Calculated properties

| formula | space group | system | functional | remark | specific surface energy [J/m2] |
|---|---|---|---|---|---|
| Mn3Sn | P63/mmc | (0001) surface, 6.4 Å film | r2SCAN | doubtful: it includes the strain energy of another functional's geometry | 1.13 |
| AlPO₄(0 0 1) slab | P2₁, No. 4 | 9.0 Å film | WC | doubtful: it includes the strain energy of another functional's geometry | 0.90 |